Computed values

| Formula | Symmetry | System | Functional | Result |
|---|---|---|---|---|
| Hf2Pt2S3Se5 | P3m1, trigonal | -2% uniaxial deformation along [1-100] | HSE06+D3 | calculated E_g (direct) 1.661 eV; strain energy 4.045 meV atom⁻¹; σ (uniaxial, tension positive) -2.758 GPa |
| C3H5ClN2Se | P21/c, monoclinic | - | PBE0 | calculated E_g (direct) 5.962 eV |